Simulation summary

FrDyTe4 in #125 / HSE06 hybrid DFT (remark: 4f levels left out) / computed Eg^dir: 1.34 eV / computed E_gap with SO coupling: 0.63 eV / computed SOC-corrected minimum direct gap: 1.28 eV